Within transition-state theory on RPBE//r²SCAN+rVV10, the etch step (*Si)2(*SiCl)SnCl → the surface without it + SnCl2(g) (SnCl2 leaving, with its neighbour's Cl; Sn in place of the reacting Si atom) on Si(100)-(2×1), with one Cl on each dimer atom (1.18 nm² cell) (remark: r2SCAN+rVV10 missed its lab check on barriers; a structure isn't fully relaxed; for the first to leave a perfect terrace; the saddle may be that of another motion) is found to have a log10(k/s⁻¹) for barrier crossing at 25 °C of -40.8, a log10(k/s⁻¹) for barrier crossing at 250 °C of -16.8 and a log10(k/s⁻¹) for barrier crossing at 600 °C of -4.0.

The reaction O-H* + Al(OMe)3 → O-Al(OMe)2* + MeOH (first ligand exchange) on α-cristobalite SiO2(101) with 4.9 single silanols per nm² (1.63 nm² cell) was studied in transition-state theory on rev-vdW-DF2//r²SCAN+rVV10 (remark: r2SCAN+rVV10 missed its lab check on barriers; the products lie above the transition state), where its log_10 k(100 °C) for barrier crossing by the adsorbed reactant (k in s⁻¹) equals 11.0, its log_10 k(200 °C) for barrier crossing by the adsorbed reactant (k in s⁻¹) equals 11.0, its log_10 k(300 °C) for barrier crossing by the adsorbed reactant (k in s⁻¹) equals 11.0 and its log_10 k(400 °C) for barrier crossing by the adsorbed reactant (k in s⁻¹) equals 11.1.

The reaction In(CH3)3(g) → In(CH3)2* + CH3* (dissociative adsorption) at two bonded surface atoms (bare Ge and bare Ge) on Ge(110) surface with all other surface sites capped by H (1.36 nm² cell) was studied in transition-state theory on r²SCAN+rVV10 (remark: this method missed its lab check on barriers), where its base-10 logarithm of the rate constant (s⁻¹) at 300 °C, with the adsorbed state as the initial state equals 11.3, its base-10 logarithm of the rate constant (s⁻¹) at 400 °C, with the adsorbed state as the initial state equals 11.4 and its base-10 logarithm of the rate constant (s⁻¹) at 500 °C, with the adsorbed state as the initial state equals 11.5.

The reaction SnH4(g) → SnH3* + H* (dissociative adsorption) at neighbouring atoms of two dimers in one row (bare Ge and bare Ge) on clean Si(001)-2×1 (2.36 nm² cell) was studied in transition-state theory on r²SCAN+rVV10 (remark: this method missed its lab check on barriers; a barrierless path may exist; a state with two lone dangling bonds may have a lower, spin-polarized form), where its base-10 logarithm of the rate constant (s⁻¹) at 1000 °C, with the adsorbed state as the initial state equals 10.6.

Within transition-state theory on r²SCAN+rVV10, the reaction N-Ti(NMe2)3* + NH3 + NH3 → N-Ti(NH2)(NMe2)2* + HNMe2 + NH3 (co-reactant's ligand exchange; following N-H* + Ti(NMe2)4 → N-Ti(NMe2)3* + HNMe2; the grafted Ti is bonded to one NH of the surface) on β-Si3N4(0001) slab with 6.0 NH2 and 6.0 NH surface sites per nm² (1.50 nm² cell) (remark: this method missed its lab check on barriers) is found to have a log_10 k(100 °C) for barrier crossing by the adsorbed reactant (k in s⁻¹) of 0.9, a log_10 k(200 °C) for barrier crossing by the adsorbed reactant (k in s⁻¹) of 3.0, a log_10 k(300 °C) for barrier crossing by the adsorbed reactant (k in s⁻¹) of 4.4 and a log_10 k(400 °C) for barrier crossing by the adsorbed reactant (k in s⁻¹) of 5.4.